revTPSS predicts that a (101̄0)-oriented surface of trigonal Be₃ZnCd₂Se₃Te₃ (space group P31m) (d_slab = 6.1 Å) has an electron affinity of 3.50 eV. mBEEF gives a (100)-oriented surface of tetragonal K₃OBr (space group P4/mbm) (d_slab = 10.9 Å) an electron affinity of 0.98 eV. r²SCAN predicts that the (001) surface of LaAlO3 (space group C2/c) (11.3 Å film) has an electron affinity of 1.14 eV. GAM gives a (112̄0)-oriented surface of rhombohedral BeZn₄S₅ (space group R3m) (d_slab = 5.6 Å) an electron affinity of 3.28 eV.